Simulation summary

| Formula | System | Method | Remark | Rh 3d5/2 BE (vs. E_F, one-point calibration to experiment) [eV] | Rh 3d5/2 BE shift from the substrate signal [eV] |
|---|---|---|---|---|---|
| adsorbate-free Rh (111) facet | surface Rh atom (bonded to 9 Rh, and to C and Ru of the adsorbate; 0.2 Å above the adsorbate-free surface's top heavy atom) beside intact adsorbed Ru(EtCp)2, coverage 1.01 per nm² | RPBE ΔSCF on r2SCAN+rVV10 geometries | its lab check passed, but had no case like this; partly dissociated, with a bond stretched by over 18% | 307.18 | -0.04 |